Calculated properties

NaCaBi in P-62m; r²SCAN+rVV10; effective hole mass parallel to the ab plane: 1.7 m0; m_h* along c: 0.16 m0
ZrTeS4 in Pmn21; r²SCAN+rVV10; E_above_hull: 106 meV atom⁻¹; E_coh: 4.32 eV/atom; density: 3.99 g/cm³; formation energy per atom including spin-orbit coupling: -0.846 eV/atom
C30H28N2O14Zn3 in P-1; r²SCAN+rVV10 shifted to the HSE06 gap; refractive index in the long-wavelength limit: 1.73; clamped-ion dielectric permittivity ε(∞): 3.00; n at 589 nm: 1.78; double refraction at long wavelengths: 0.181; birefringence (λ = 589 nm): 0.199; Abbe coefficient: 21
BaZn2Al2 in I4/mmm; r2SCAN meta-GGA; shortest Zn–Al bond length: 2.65 Å; shortest Ba–Al bond length: 3.52 Å
La6In2NF in Fm-3m; r²SCAN+rVV10; reflectance dip wavelength: 540 nm; reflectivity at the dip: 55 %
Ra2Cu2AmNbO8 in P4/mmm; r2SCAN meta-GGA; mean atomic volume: 13.9 Å³ per atom
KPuGeS3 in P21/m; r²SCAN+rVV10; shortest Ge–S bond length: 2.31 Å; shortest Pu–S bond length: 2.76 Å; shortest K–S bond length: 3.19 Å
SrFeRhSi2 in I-4m2; r2SCAN meta-GGA; Sr 4d projected DOS at the Fermi level (states/eV per Sr atom): 0.25; Fe 3d projected DOS at the Fermi level (states/eV per Fe atom): 0.84; Rh 4d projected DOS at the Fermi level (states/eV per Rh atom): 0.27; Si 3p projected DOS at the Fermi level (states/eV per Si atom): 0.20
KLu5Se8 in C2/m; r²SCAN+rVV10; m*_DOS (electrons): 0.68 m0; effective density of states in the conduction band at 300 K: 1.4e+19 per cm³; energy distance from the lowest conduction band to the next: 0.49 eV; effective mass (holes): 0.71 m0; m_dh*: 0.92 m0; effective density of states in the valence band at 300 K: 2.2e+19 per cm³
V4AlC2As in P-6m2; r2SCAN meta-GGA; Al-site V_zz: -3.75 ×10²¹ V/m²; η of the EFG at Al: 0.00; Al quadrupolar coupling constant C_Q (absolute value): 13.3 MHz; max. NQR freq. (Al): 3.98 MHz; C-site V_zz: 0.16 ×10²¹ V/m²; η of the EFG at C: 0.00
Sr8GaGe2 in C2/m; r2SCAN meta-GGA; computed electronic band gap: 0.00 eV
Y3RhIr2ZnIn2 in Amm2; r2SCAN meta-GGA; bare conduction-electron plasma energy E_p: 3.16 eV; lowest unscreened intraband plasma energy over electric-field directions: 2.80 eV; lowest bulk plasmon energy: 13.45 eV; Q_LSP (−ε′/ε″) at 633 nm: 0.11; total solar absorptance of an opaque surface: 40 %; daylight transmittance of a 10 nm film: 27 %